Computed values

Ti5Re3 [Pmm2]; DFT-HSE06; density of states within about 0.4 eV of the Fermi level 0.759 states/eV per atom
W3Mo4 [I4/mmm], neutral Mo monovacancy (site 2 of 2), calculated in a cell of 35 atoms; BLYP; density of states within about 0.4 eV of the Fermi level 0.610 states/eV per atom
CdHgSSe [P3m1], (11-20) surface plane, slab thickness = 8.5 Å; PBEsol+D3(BJ) (remark: doubtful: it includes the strain energy of another functional's geometry); surface energy 0.45 J/m²
2H-WTe2 [P63/mmc], sheet, 2 layers; r2SCAN+rVV10; ionization energy 4.84 eV
AuLi4 [I4/m]; r2SCAN+SOC; volume 15.8 Å³ per atom
CaPdP [Pmc21]; MACE-MPA-0 (machine-learned potential); volume 20.1 Å³ per atom
ZnCuSn2O6 [R3]; DFT-PBEsol; density of states within about 0.4 eV of the Fermi level 0.274 states/eV per atom; spin polarisation near the Fermi level -87.37 %; largest spin moment on one atom 0.624 μB
CaAuP [P6_3/mmc], (11-20) surface plane, slab thickness = 8.5 Å; DFT-PBEsol; surface energy 0.99 J/m²
Ba2ZrTiO6 [P4mm], substitutional Bi impurity at the Zr site, 1-in-4 replacement; r2SCAN+D3(BJ) (remark: doubtful); net spin moment of the cell 1 μB
Sr2RuTlO6 [C2/m], Ba substituting for Sr, 1 in 6; r2SCAN+rVV10 (remark: not the ground state); calculated widest gap near the Fermi level 0.343 eV; calculated gap between filled and empty levels 0.343 eV
Ca2PdIn [P4/mmm]; HSEsol; density of states within about 0.4 eV of the Fermi level 0.431 states/eV per atom
Ba2IrO4 [I4/mmm], substitutional Fe impurity at the Ir site, 1-in-5 replacement; DFT (LDA) (remark: doubtful); net spin moment of the cell 5.419 μB
Rh5AgIn4 [P4/mmm], (101) surface plane, slab thickness = 12.5 Å; optB88-vdW; calculated band gap 0.00 eV
GaB3N2P2 [Cm], substitutional In impurity at the Ga site (3-fold site), 1-in-4 replacement; DFT-r2SCAN; density of states within about 0.4 eV of the Fermi level 0.098 states/eV per atom
LiLuS2 [R-3m]; HISS; calculated band gap 3.41 eV
MnCr2TeO8 [Cmmm], (100) surface plane, slab thickness = 9.5 Å; DFT-HSE06 (remark: not the ground state); magnetic moment 0.64 μB per atom
V2Te9 [C2/c], neutral F interstitial defect, calculated in a cell of 44 atoms; LDA+U (remark: doubtful: the moment doesn't fit the electron count, so bands are partly filled on this k-mesh); net spin moment of the cell 8.39 μB; largest spin moment on one atom 1.811 μB
Zn3Ta2O8 [C2/c], substitutional Ca impurity at the Zn site (site 2 of 2), 1-in-6 replacement; DFT-PBEsol; substitution energy -3.45 eV
Hf3Zr2S6Te4 [P1]; HSE03; density of states within about 0.4 eV of the Fermi level 0.167 states/eV per atom
La2Rh3ZnGe4 [P-4m2], neutral Zn-on-Rh antisite defect (4-fold site), pure-element reservoirs, 30-atom supercell; optB88-vdW (remark: doubtful: it includes the strain energy of another functional's geometry); formation energy 0.33 eV
Y2Cu2Te [P-6m2]; TASK; density of states within about 0.4 eV of the Fermi level 0.535 states/eV per atom
VSn2 [P6_222]; BLYP; calculated band gap 0.00 eV
SnHgS2 [P-3m1], (11-20) surface plane, slab thickness = 9.1 Å; DFT (LDA) (remark: doubtful: it includes the strain energy of another functional's geometry); surface energy 0.46 J/m²
La4Al3O10 [I4/mmm], substitutional C impurity at the O site (site 3 of 4), 10% C-doped; DFT-r2SCAN; lattice constant a 3.782 Å; lattice constant c 28.35 Å; mean distance from the doped site to its nearest neighbour 2.192 Å; change in volume per atom 2.301 %
MgCu2SnTe4 [P-42m], neutral Te-on-Sn antisite defect, pure-element reservoirs, 32-atom supercell; DFT-HSE06 (remark: doubtful: it includes the strain energy of another functional's geometry); formation energy 1.78 eV
MnCo3Ga4 [P4/mmm], (110) surface, 5.9 Å film; HSEsol (remark: doubtful); magnetic moment 1.00 μB per atom
AmSb [R-3m], substitutional La impurity at the Am site, 1-in-14 replacement; mBEEF; density of states within about 0.4 eV of the Fermi level 1.896 states/eV per atom; spin polarisation near the Fermi level 6.63 %; net spin moment of the cell 6.284 μB; largest spin moment on one atom 6.643 μB
La2Ru2Ir2As3P [C2]; DFT-r2SCAN (remark: doubtful: the cell and its end members may not have kept one structure); energy of mixing from LaRuIrAs2 and LaRuIrP2 in the I-4m2 structure -2.345 meV/atom
PbBi2O6 [P-31m]; DFT-r2SCAN; elastic constant C44 37.32 GPa; Poisson's ratio (Hill average) 0.315; longitudinal speed of sound in a polycrystal 4.049 km/s; transverse speed of sound in a polycrystal 2.105 km/s; elastic Debye temperature 277.9 K
SrZrF6 [Fm-3m]; DFT-HSE06; calculated band gap 9.32 eV
Ti2Ag [I4/mmm], substitutional Cu impurity at the Ag site, 1-in-9 replacement; DFT-r2SCAN; density of states within about 0.4 eV of the Fermi level 0.722 states/eV per atom
YbCdSn [P-62m], (10-10) surface plane, slab thickness = 19.4 Å; mBEEF; work function 3.65 eV